{"formula": "rhombohedral molybdenum(VI) oxide", "sg": "#161", "case": "holes in the valence band", "xc": "HSE06+SOC", "highest power factor over relaxation time (300 K) [×10¹⁰ W/(m K² s)]": 36, "highest power factor over relaxation time (600 K) [×10¹⁰ W/(m K² s)]": 66, "highest power factor over relaxation time (900 K) [×10¹⁰ W/(m K² s)]": 80}
{"formula": "rhombohedral magnesium fluorosilicate", "sg": "#148", "case": "holes in the valence band", "xc": "HSE06+SOC", "remark": "The holes are so heavy that they may hop rather than move in bands, which the calculation assumes", "Seebeck coefficient at 600 K (doping 1e+18 per cm³) [μV/K]": 912, "Seebeck coefficient at 600 K (doping 1e+19 per cm³) [μV/K]": 713, "Seebeck coefficient at 600 K (doping 1e+20 per cm³) [μV/K]": 515, "Seebeck coefficient at 600 K (doping 1e+21 per cm³) [μV/K]": 316}